With DFT (LDA), we obtain for Ag14Sb12O37 in R3, rhombohedral a bulk modulus of 85 GPa.

With r²SCAN+U+rVV10, we obtain for CuGeSiO5 in Pnma a bulk modulus of 74 GPa.

Calculations on TiRe in Pm-3m with DFT-r2SCAN yield a bulk modulus of 241 GPa.

With r²SCAN+rVV10, we obtain for Ba3Ge2Si2Te in P21/m a bulk modulus of 31 GPa.

With r²SCAN+U, we obtain for Mg11Ni24VO36 in Cmmm, orthorhombic a bulk modulus of 197 GPa.

With DFT-r2SCAN, we obtain for Ba2BiVO6 in Cmc2_1, orthorhombic a bulk modulus of 43 GPa.

Calculations on Be2MnN2 in P-3m1 with DFT-r2SCAN yield a bulk modulus of 202 GPa.

With r²SCAN+rVV10, we obtain for GdIn13Se21 in R3, rhombohedral a bulk modulus of 35 GPa.

With DFT-PBEsol, we obtain for Ti4CuAu3 in P4mm, tetragonal a bulk modulus of 159 GPa.

Calculations on 2H-VS2 with r²SCAN+rVV10 yield a bulk modulus of 48 GPa.

With DFT-r2SCAN, we obtain for Ag16FeAl7B8O32 in P1 a bulk modulus of 154 GPa.

With DFT-r2SCAN, we obtain for Zn7BeTeSe7 in R3m, rhombohedral a bulk modulus of 64 GPa.

Calculations on Ba7BiCu4Ir4O24 in P-1, triclinic with r²SCAN+U yield a bulk modulus of 113 GPa.

Calculations on LuHfO3Br in P2_1/c, monoclinic with DFT-r2SCAN yield a bulk modulus of 48 GPa.

With DFT-r2SCAN, we obtain for Ta16Os16Ir16Zn15Al in I-43m, cubic a bulk modulus of 279 GPa.

With DFT-r2SCAN, we obtain for LaWO4Cl in P2_1/c, monoclinic a bulk modulus of 21 GPa.